DFT results

According to HSE06, Ca3NbVO8 (Cm) (remark: doubtful: the cell and its end members may not have kept one structure) has an energy relative to the composition-weighted average of Ca3V2O8 and Ca3Nb2O8 in their C2/m forms of 11.46 meV/atom.